baddeleyite-type HfO2, Ba–S complex (Ba_{Hf}–S_{O}), C1-symmetric defect at the 3-fold O site, q = +4 / PBEsol at r2SCAN's lattice / average S–O bond length over 3 bonds to the defect S 1.566 angstrom